Simulation summary

compound & space group & system & functional & remark & surface formation energy [J/m²] \\
\hline
(110) NbNi$_{2}$Sn surface & #225 & thickness t = 10.8 Å & GAM & doubtful: it includes the strain energy of another functional's geometry & 1.78 \\